Computed values

Within DFT-r2SCAN, the (103) surface plane of CoNiAl2 (P4/mmm) is found to have a work function of 4.53 eV.
Within DFT-r2SCAN, Ti4C3Bi (P63/mmc) is found to have a density of 7.01 g/cm³, an energy above competing phases of 62 meV/atom, a cohesive energy of 6.26 eV/atom and a states at Fermi level of 0.44 per eV per atom.
K2SrTa2O7 (I4/mmm) was studied in DD-r²SCANH with spin-orbit coupling, where its excess of the least direct gap over the band gap by DD-r2SCANH equals 0.41 eV.
Within DFT-r2SCAN, a neutral missing N atom in Gd3InN (Pm-3m) is found to have a change of the net moment by a vacancy of 3.41 μB.
The (100) surface plane of Ti3SnC (Pm-3m) was studied in DFT-r2SCAN, where its surface energy equals 1.61 J/m².
Within DFT-HSE06, GaAl3As4 (I-42m) is found to have a theoretical least direct gap of 2.08 eV. In experiments on Ga0.25Al0.75As (alloy, F-43m), the smallest direct gap is 2.42 eV (300 K, Schottky barrier photoresponse).
SnO(SO4) (C2/c) was studied in an optimally tuned hybrid (PBE-based), where its tuned share of exact exchange at short range equals 27.1 % and its spread of the Wannier function that it's tuned on equals 1.02 Å².
The (21-30) surface of CaGa5 (P6/mmm) was studied in DFT (LDA), where its surface energy equals 0.60 J/m².